First-principles data

* InTe, (110)-oriented film, around 13 angstroms thick, outermost indium swapped out for lead: revPBE electronic DOS in a window of about ±0.2 eV centered on the Fermi energy 0.333 states/eV per atom
* Ti3Ag [P63/mmc], (0001) surface, 9.6 Å film: DFT-LDA electronic DOS in a window of about ±0.2 eV centered on the Fermi energy 1.708 states/eV per atom
* tetragonal La₂BiO₂ (101) [I4/mmm, No. 139], film 7.7 angstroms in thickness: r2SCAN meta-GGA electronic DOS in a window of about ±0.2 eV centered on the Fermi energy 0.328 states/eV per atom
* orthorhombic NiFe (001) [Pmma, No. 51], film 17.2 angstroms in thickness: vdW-DF2 electronic DOS in a window of about ±0.2 eV centered on the Fermi energy 0.846 states/eV per atom, DOS spin polarization near EF -64.81 %, maximum atom-resolved spin moment 2.870 Bohr magnetons
* cubic GeSb [Fm3̄m, No. 225]: DFT (PBEsol) electronic DOS in a window of about ±0.2 eV centered on the Fermi energy 0.487 states/eV per atom, average band velocity magnitude at EF 14.54 10⁵ m/s
* orthorhombic PdNiGe₂ (100) [Pmn2₁, No. 31], film 5.3 angstroms in thickness: DFT (PBEsol) electronic DOS in a window of about ±0.2 eV centered on the Fermi energy 0.440 states/eV per atom
* 6R-TaS₂: r2SCAN meta-GGA electronic DOS in a window of about ±0.2 eV centered on the Fermi energy 0.524 states/eV per atom
* orthorhombic TiSi (010) [Cmmm, No. 65], film 14.6 angstroms in thickness: WC electronic DOS in a window of about ±0.2 eV centered on the Fermi energy 0.689 states/eV per atom
* orthorhombic ordered NbAs₀.₅P₀.₅ (010) [Imm2, No. 44], film 5.1 angstroms in thickness: DFT (PBE) electronic DOS in a window of about ±0.2 eV centered on the Fermi energy 0.909 states/eV per atom
* MgFe₂O₃, (001)-oriented film, thickness t ≈ 13 Å: DFT (PBEsol) electronic DOS in a window of about ±0.2 eV centered on the Fermi energy 0.535 states/eV per atom, DOS spin polarization near EF -86.18 %, maximum atom-resolved spin moment 3.552 Bohr magnetons
* TaW₂, (001)-oriented film, ~14 Å slab cut parallel to {110} of the cubic parent structure, with Nb occupying the outermost W sites: DFT (PBEsol) electronic DOS in a window of about ±0.2 eV centered on the Fermi energy 0.753 states/eV per atom
* tetragonal Li₂CaSi (110) [P4/mmm, No. 123], film 5.0 angstroms in thickness: DFT (PBE) (remark: doubtful) electronic DOS in a window of about ±0.2 eV centered on the Fermi energy 0.594 states/eV per atom
* CoWP [Pnma], (010) surface, 7.5 Å film: DFT (PBE) electronic DOS in a window of about ±0.2 eV centered on the Fermi energy 0.971 states/eV per atom
* TaNbC2 [C2/m], (100) surface, 15.7 Å film: DFT (PBE) (remark: doubtful) electronic DOS in a window of about ±0.2 eV centered on the Fermi energy 0.365 states/eV per atom
* Ta4VC5 [Immm], (010) surface, 8.8 Å film: DFT (PBEsol) electronic DOS in a window of about ±0.2 eV centered on the Fermi energy 0.391 states/eV per atom
* monoclinic Ni₃In₂Sb₂ (010) [Cm, No. 8], film 6.1 angstroms in thickness: DFT (PBE) electronic DOS in a window of about ±0.2 eV centered on the Fermi energy 0.611 states/eV per atom
* MgMnGe, (001) film, about 13 Å thick, with Cd for the outermost Mg: DFT-LDA (remark: doubtful) electronic DOS in a window of about ±0.2 eV centered on the Fermi energy 0.534 states/eV per atom, DOS spin polarization near EF -32.39 %
* VO₂(R), (100) slab, film 4.5 angstroms in thickness: DFT (PBE) electronic DOS in a window of about ±0.2 eV centered on the Fermi energy 0.967 states/eV per atom
* ZrTiNbN3 [Imm2], (010) surface, 8.8 Å film: WC electronic DOS in a window of about ±0.2 eV centered on the Fermi energy 0.455 states/eV per atom
* trigonal GePb₃C₃Sn [P3m1, No. 156]: DFT (PBEsol) electronic DOS in a window of about ±0.2 eV centered on the Fermi energy 0.185 states/eV per atom
* trigonal TiMoN₂ (101̄0) [P3̄m1, No. 164], film 12.2 angstroms in thickness: DFT (PBE) electronic DOS in a window of about ±0.2 eV centered on the Fermi energy 0.428 states/eV per atom
* orthorhombic TiPtSi₂ (010) [Pmn2₁, No. 31], film 11.2 angstroms in thickness: DFT (PBEsol) electronic DOS in a window of about ±0.2 eV centered on the Fermi energy 0.758 states/eV per atom
* NiGe, (001)-oriented film, around 9 angstroms thick, outermost germanium swapped out for aluminum: optB86b-vdW (remark: doubtful) electronic DOS in a window of about ±0.2 eV centered on the Fermi energy 0.419 states/eV per atom
* ScB₂, (112̄0)-oriented film, around 8 angstroms thick, outermost scandium swapped out for magnesium: r2SCAN meta-GGA (remark: doubtful) electronic DOS in a window of about ±0.2 eV centered on the Fermi energy 0.333 states/eV per atom
* Ti3Co2NiSi3 [Amm2], (110) surface, 3.5 Å film: DFT (PBE) electronic DOS in a window of about ±0.2 eV centered on the Fermi energy 0.735 states/eV per atom
* tetragonal SrSi₂ (110), film 14.0 angstroms in thickness: DFT (PBEsol) electronic DOS in a window of about ±0.2 eV centered on the Fermi energy 0.337 states/eV per atom
* YMnAs2 [P4/nmm], (100) surface, 7.7 Å film: DFT (PBEsol) electronic DOS in a window of about ±0.2 eV centered on the Fermi energy 0.624 states/eV per atom, DOS spin polarization near EF -3.27 %, maximum atom-resolved spin moment 2.689 Bohr magnetons
* AuCu, (110)-oriented film, around 10 angstroms thick, outermost gold swapped out for titanium: DFT (PBEsol) (remark: doubtful) electronic DOS in a window of about ±0.2 eV centered on the Fermi energy 1.014 states/eV per atom
* rhombohedral CuZnSe₂ (112̄0) [R3m, No. 160], film 5.9 angstroms in thickness: DFT (PBE) electronic DOS in a window of about ±0.2 eV centered on the Fermi energy 0.944 states/eV per atom
* HfSeTe [P3m1]: DFT (PBEsol) electronic DOS in a window of about ±0.2 eV centered on the Fermi energy 0.191 states/eV per atom, average band velocity magnitude at EF 4.206 10⁵ m/s
* monoclinic MoReS₃Se [Pm, No. 6], free-standing 2D crystal, 3-layer: r2SCAN+rVV10 electronic DOS in a window of about ±0.2 eV centered on the Fermi energy 0.506 states/eV per atom
* rock-salt LaS [Fm3̄m, No. 225]: DFT (PBEsol) electronic DOS in a window of about ±0.2 eV centered on the Fermi energy 0.547 states/eV per atom, average band velocity magnitude at EF 7.217 10⁵ m/s